When Nd3MgO (Pm-3m) is calculated with PET-OMat, quasi-harmonic to first order, on a structure that the potential relaxed and DFT didn't, the MLIP-predicted CLTE at T = 300 K, averaged over the three axes is 12.3 ×10⁻⁶ K⁻¹, the mean linear thermal expansion coefficient from 300 to 1000 K predicted by a machine-learning potential is 13.0 ×10⁻⁶ K⁻¹, the average Grüneisen parameter at 300 K from a machine-learning potential is 1.38, the (∂P/∂T)_V at 300 K from a machine-learned interatomic potential is 2.12 MPa/K, the lattice thermal expansion coefficient (1/a)(da/dT) at 300 K with an ML potential is 12.3 ×10⁻⁶ K⁻¹ and the MLIP-predicted axial thermal expansion coefficient αb at 300 K is 12.3 ×10⁻⁶ K⁻¹.
When La5Pt3Al2 (I213) is calculated with a learned potential, quasi-harmonic to first order, on a structure that the potential relaxed and DFT didn't, the MLIP-predicted CLTE at T = 300 K, averaged over the three axes is 10.1 ×10⁻⁶ K⁻¹, the mean linear thermal expansion coefficient from 300 to 1000 K predicted by a machine-learning potential is 10.4 ×10⁻⁶ K⁻¹, the average Grüneisen parameter at 300 K from a machine-learning potential is 1.46, the (∂P/∂T)_V at 300 K from a machine-learned interatomic potential is 2.28 MPa/K, the lattice thermal expansion coefficient (1/a)(da/dT) at 300 K with an ML potential is 10.1 ×10⁻⁶ K⁻¹ and the MLIP-predicted axial thermal expansion coefficient αb at 300 K is 10.1 ×10⁻⁶ K⁻¹.
When Ti2WRe (Fm-3m) is calculated with PET-OMAD, quasi-harmonic to first order (on a structure that the potential relaxed and DFT didn't), the MLIP-predicted CLTE at T = 300 K, averaged over the three axes is 7.4 ×10⁻⁶ K⁻¹, the mean linear thermal expansion coefficient from 300 to 1000 K predicted by a machine-learning potential is 7.7 ×10⁻⁶ K⁻¹, the average Grüneisen parameter at 300 K from a machine-learning potential is 1.69, the lattice thermal expansion coefficient (1/a)(da/dT) at 300 K with an ML potential is 7.4 ×10⁻⁶ K⁻¹, the MLIP-predicted axial thermal expansion coefficient αb at 300 K is 7.4 ×10⁻⁶ K⁻¹ and the αc (300 K, MLIP) is 7.4 ×10⁻⁶ K⁻¹.
When Ta5Sb4 (I4/m) is calculated with PET-OMAD, quasi-harmonic to first order (on a structure that the potential relaxed and DFT didn't), the MLIP-predicted CLTE at T = 300 K, averaged over the three axes is 9.4 ×10⁻⁶ K⁻¹, the mean linear thermal expansion coefficient from 300 to 1000 K predicted by a machine-learning potential is 9.7 ×10⁻⁶ K⁻¹, the average Grüneisen parameter at 300 K from a machine-learning potential is 1.61, the lattice thermal expansion coefficient (1/a)(da/dT) at 300 K with an ML potential is 9.0 ×10⁻⁶ K⁻¹, the MLIP-predicted axial thermal expansion coefficient αb at 300 K is 9.0 ×10⁻⁶ K⁻¹ and the αc (300 K, MLIP) is 10.2 ×10⁻⁶ K⁻¹.